Calculated properties

## reduced-density amorphous InGaZnO₄ (ρ = 4.75 g cm⁻³), In atom (neighbours O at 2.07, 2.07, 2.11 and 2.20 Å; nearest metal Ga at 3.21 Å; 2.62 Å from the defect) at an O vacancy (charge +2; the missing O was bonded to 3 In; nearest metals In at 2.4 Å, In at 2.6 Å, In at 2.9 Å, Zn at 3.1 Å and In at 4.0 Å)
r2SCAN meta-GGA results
remark: such values missed their lab check, which had only other elements; a learned potential made the glass
quadrupole coupling C_Q of ¹¹⁵In: 392 MHz
field-gradient asymmetry η: 0.69